RuCoPtSi6 [Cmmm]
functional: MACE-MPA-0 (machine-learned potential)
compression modulus: 150 GPa

SnGe [F-43m]
functional: rSCAN
atomic volume: 28.9 A^3/atom

tetragonal Cr₂Tl [I4/mmm], +1.5% strain along [001], no Poisson relaxation
functional: r2SCAN
mean density of states in a window of roughly ±0.2 eV centred on EF: 0.793 states/eV per atom
average electron speed at the Fermi level: 3.507 10⁵ m/s

tetragonal LaYAl₂O₆ [I-42m], -4.5% strain along [001], no Poisson relaxation
functional: PBEsol
electron effective mass: 0.60 m0

rhombohedral PbZnSe₂ [R-3m]
functional: RPBE
remark: doubtful
mean density of states in a window of roughly ±0.2 eV centred on EF: 0.029 states/eV per atom

hexagonal NbMoCu₆ [P-6m2], 4 GPa
functional: r2SCAN
mean density of states in a window of roughly ±0.2 eV centred on EF: 0.824 states/eV per atom

TiCr3N4 [Pm-3m]
functional: PET-OMat-S (machine-learned potential)
longitudinal wave velocity of the polycrystalline aggregate: 8.254 km s⁻¹
S-wave velocity of the polycrystalline material: 4.417 km s⁻¹
Debye temperature from elastic wave velocities: 706.4 K

cubic AuAgCd₂ [Fm-3m]
functional: RPBE
calculated band gap Eg: 0.00 eV